Computed values

3C-SiC [F-43m], Bi on C's site
functional: HSE06
Bi–Si nearest-neighbour bond length for charge +2: 2.35 Å
off-centre displacement of the Bi atom at charge +2: 0.04 Å
Bi–Si nearest-neighbour bond length for charge +1: 2.34 Å
off-centre displacement of the Bi atom at charge +1: 0.00 Å